DFT results

Crystal	Symmetry	Case	Method	Remark	Result
alpha-germanium nitride	-	neutral vacancy on the N sublattice (site 3 of 4), 28-site supercell	BLYP	doubtful	calculated largest gap near E_F 0.583 eV
La2TiBiO6	R3	neutral H interstitial, 30-atom cell	LDA+U	-	calculated largest gap near E_F 1.344 eV; calculated ε(lowest unoccupied) − ε(highest occupied) 0.800 eV